{"compound": "polar orthorhombic (space group No. 29) ZrO2 co-substituted with La (3.12% of cation sites) and Sc (3.12% of cation sites) plus compensating O-site vacancies (1.56% of O sites)", "system": "0 GPa, Zr30LaScO63 quasirandom supercell, single configuration, single domain, 1-axis on the long axis, 3-axis on the polarization vector as defined from cubic fluorite", "method": "LDA", "remark": "not checked against measurements", "piezoelectric modulus e33 [C/m²]": -1.79, "piezoelectric modulus e31 [C/m²]": -1.03, "piezoelectric modulus e32 [C/m²]": -1.85, "piezoelectric modulus e15 [C/m²]": -0.15, "piezoelectric modulus e24 [C/m²]": 0.71}
{"compound": "wz-ZnS with a cation-site Cd concentration of 50%", "system": "no applied stress, one SQS realization with cell contents Zn24Cd24S48, uniformly poled (one domain)", "method": "PBEsol", "remark": "not checked against measurements", "piezoelectric modulus e33 [C/m²]": 0.32, "piezoelectric modulus e31 [C/m²]": -0.20, "piezoelectric modulus e15 [C/m²]": -0.15, "effective e31 of a clamped film [C/m²]": -0.33}